First-principles data

formula & case & method & remark & transition-state energy (relative to the separated reactants) [eV] & activation barrier (from the adsorbed state) [eV] & reaction energy (from the separated reactants to the adsorbed products) [eV] & reaction energy (from the separated reactants to the separated products) [eV] \\
\hline
amorphous HfO2 with 6.7 OH per nm² & reaction O-[C4H12NSi]* + MoO2Cl2 → O-MoO2Cl* + [C4H12NSi]Cl at a full inhibitor layer of bis(dimethylamino)dimethylsilane (bound by SiMe2(NMe2)2 + H* → SiC4H12N* + C2H7N; 1.7 per nm²), less one molecule per cell,, 1.19 nm² cell & rev-vdW-DF2//r2SCAN+rVV10 & not checked against measurements; one patch of a glass that a learned potential made & 0.54 & 1.79 & -0.51 & 0.31 \\